5 Ti(C$_6$H$_6$)$_2$ (g) + 9 SiH$_2$Cl$_2$ (g) → Ti$_5$Si$_3$ (s) + 10 C$_6$H$_6$ (g) + 6 SiHCl$_3$ (g) + 6 H$_2$ (g) by ωB97M-V with measured sublimation enthalpies and rev-vdW-DF2's formation energy of the solid (remark: this method missed its lab check) → enthalpy change of the reaction at 298 K -11.05 eV
rutile MgF2 in P42/mnm, Au on Mg's site by DD-RSH-CAM → minimum Au–F interatomic distance in charge state -1 2.28 Å, off-centre displacement of the Au atom at charge -1 0.02 Å, minimum Au–F interatomic distance in charge state -3 2.55 Å, off-centre displacement of the Au atom at charge -3 1.52 Å
CoSi (cobalt monosilicide) in P2$_1$3, isolated [111] wire in vacuum, 1.32 nm in diameter,, 98 atoms per repeat, as Co49Si49 by RPBE on rescaled r2SCAN geometries (remark: this method missed its lab check on elements' work functions) → electron work function 4.50 eV
amorphous InGaZnO4 (cooled at 3 K/ps), nearest metal to an H on metal at an O vacancy holding one H (charge -1; with two electrons trapped on metals) by HSE06 ΔSCF on r2SCAN geometries (remark: not checked against measurements; a learned potential made the glass; some sites may ionize in a larger cell; most sites are probably less stable than at charge +1) → In 3d ΔBE spread (1σ over the 6 selected sites that are In) 0.33 eV
GaN (gallium nitride) in P6$_3$mc, Ti replacing Ga at an edge-type threading dislocation with an a-type Burgers vector, Burgers vector 1/3⟨11-20⟩, line along [0001], glide plane (1-100), core structure: 8 ring, one defect per 10.4 Å of line by HSE06 on r2SCAN geometries (remark: not checked against measurements) → most stable charge state at the dislocation core with the Fermi level at mid-gap 1 e, ground-state charge of the defect in bulk material away from the dislocation, E$_F$ at the middle of the band gap 1 e, charge transition level ε(+1/-1) at the dislocation core, relative to the bulk VBM 2.37 eV, +1/0 charge-state transition energy in the bulk crystal, away from the dislocation, referenced to the bulk valence band edge 2.94 eV
threefold-coordinated Si atom with one dangling bond and three Si neighbours, near the interface between HfO$_2$ and Si(001), 0.7 Å into the Si from interface 2, the lower (001) face of Si against HfO2, total charge 0, reaction: Si• + HF → Si-F + H by r2SCAN+rVV10 + transition-state theory with a kT/h prefactor (remark: one path at one site in one model; the released atom ends up bonded, not free; more than one step, with one saddle converged; a carrier stays in the bands, so the reacting atoms have another charge; not checked against measurements) → log10 of the reverse-reaction rate per second with zero-point vibrational energy correction, 125 °C 2.3, log10 of the reverse-reaction rate per second with zero-point vibrational energy correction, 400 °C 6.9
the aqueous cleavage of the Si-O bond of SiF3-OSiH3 (a cluster model of SiO2) by water, no further explicit waters, etchant at 1 mol/L, associative path by DLPNO-CCSD(T)/CBS//B3LYP-D4 plus ωB97M-V/SMD solvation (remark: this method missed its lab check) → relative Gibbs energy of the post-reaction complex (25 °C, separated reactants as zero) 24.2 kJ mol⁻¹
amorphous InGaZnO_x (In/Ga/Zn molar ratio 1/4/1), O atom (bonded to 2 In, 1 Ga and 1 Zn; 3.77 Å from the defect) at an O vacancy holding one H (charge -1; as H on metal; the missing O was bonded to 2 Ga; nearest metals Ga at 1.9 Å, Ga at 2.3 Å, Zn at 2.6 Å, Ga at 2.9 Å and Zn at 3.0 Å) by r2SCAN (remark: not checked against measurements; a learned potential made the glass; metals trap two of the electrons, and in HSE06 such forms are almost never as stable as charge +1; without the cell's charged background, about 0.2 eV higher per unit of positive charge; with the core hole its sign may differ) → initial-state O 1s core-level shift (CLS) from the mean O binding energy in the defect-free film 0.40 eV, initial-state chemical shift of the O 1s XPS binding energy from the same atom's defect-free value -0.12 eV
AlTi$_2$N in P6$_3$/mmc, yttrium diffusion by exchange with a vacancy, on Al's site, paired with a vacancy of Al by r2SCAN (remark: not checked against measurements) → impurity–vacancy binding energy (positive if attractive) 0.49 eV
2H-MoS$_2$ (space group P63/mmc) doped with 2.3×10²¹ cm⁻³ chlorine occupying 6.25% of the sulfur sites, bulk layered crystal, periodic array of neutral dopants, at the undoped r2SCAN+rVV10 lattice, site symmetry 3m, no spin-orbit coupling by LAK on r2SCAN+rVV10 geometries (remark: not checked against measurements; another form is close in energy, and other methods may prefer it; its carriers are neither clearly free nor bound) → magnetic moment per dopant atom 0.95 Bohr magnetons, local magnetic moment of Cl 0.05 Bohr magnetons, contribution of Cl's neighbours to the magnetic moment 1.05 Bohr magnetons
ZrSiO4 in I41/amd, interstitial Ti by r2SCAN (remark: this charge state isn't settled) → Q$_{Bader}$(Ti), q = +1 1.48 e, Q$_{Bader}$(Ti), q = 0 1.23 e
4H-SiC(0001):H, one H atom per outermost Si, reaction Si-H* + SiH3(NiPr2) → Si-SiH3* + HNiPr2 (ligand exchange on a hydrogen-ended surface), 0.98 nm² cell by transition-state theory on r2SCAN+rVV10 (remark: not checked against measurements; a lower path may exist; on the hexagonally stacked one of this polytype's two terraces) → log10 of the rate constant (s⁻¹) for reaction from the adsorbed state at 100 °C -16.0, log10 of the rate constant (s⁻¹) for reaction from the adsorbed state at 200 °C -10.1, log10 of the rate constant (s⁻¹) for reaction from the adsorbed state at 300 °C -6.2, log10 of the rate constant (s⁻¹) for reaction from the adsorbed state at 400 °C -3.5
added Ta atom in organosilicate glass (SiCOH), methyl-to-silicon ratio 2:3, charge +2, Fermi level at mid-gap, mean over cells' lowest sites by r2SCAN+rVV10 on r2SCAN geometries (remark: not checked against measurements; the glass is a bond-switching model) → dissolution energy relative to bulk Ta 5.22 eV, dissolution energy with respect to a free Ta atom -3.08 eV
amorphous InGaZnO_x (In/Ga/Zn molar ratio 5/1/6), Ga atom (bonded to 4 O; 2.57 Å from the defect) at an O vacancy (charge +2; the missing O was bonded to 3 In and 1 Ga; nearest metals In at 2.4 Å, In at 2.5 Å, Ga at 2.6 Å, In at 2.8 Å and Zn at 3.4 Å) by r2SCAN (remark: such values missed their lab check; a learned potential made the glass; the sign means little, as η is near 1) → ⁷¹Ga NMR quadrupolar coupling parameter C_Q -24.4 MHz, quadrupolar asymmetry parameter η$_Q$ 0.94
Mo2N in I41/amd, free-standing 1.12 nm thick (101) film, 18 atomic layers, both faces Mo-terminated and cut 0.94 Å above the next Mo/N layer, 300 K, current along [1-1-1] by r2SCAN (remark: not checked against measurements) → ballistic conductance per unit width at E − E$_F$ = -0.2 eV 5.01 G₀/nm, ballistic conductance per unit width at E − E$_F$ = -0.1 eV 4.93 G₀/nm, ballistic conductance per unit width at E − E$_F$ = +0.1 eV 5.94 G₀/nm, ballistic conductance per unit width at E − E$_F$ = +0.2 eV 6.96 G₀/nm
β-phase Ga$_2$O$_3$(001) with an amorphous SiO$_2$ overlayer, model's 2 O atoms bonded to two Ga in the β-Ga2O3 in a stack by PBEsol on HSE06 geometries (remark: atoms' shifts narrowly missed their lab check; one small model of the interface) → mean initial-state O 1s binding-energy shift (relative to the mean line inside the β-Ga2O3) -1.33 eV, lowest initial-state O 1s binding-energy shift (relative to the mean line inside the β-Ga2O3) -1.87 eV, highest initial-state O 1s binding-energy shift (relative to the mean line inside the β-Ga2O3) -0.79 eV